Calculated properties

crystal & system & functional & remark & Bader charge of O (ground state) [e] \\
\hline
bare NiAl (110) substrate & O atom (bonded to C; one of 4 alike) of intact adsorbed Cr(CO)6, adsorbate coverage of 1.08 per nm² & r²SCAN on r²SCAN+rVV10 geometries & at best metastable, as a reacted form is lower & -1.13 \\